First-principles data

TiBeB [P63/mmc]
functional: r2SCAN
volume: 9.7 Å³ per atom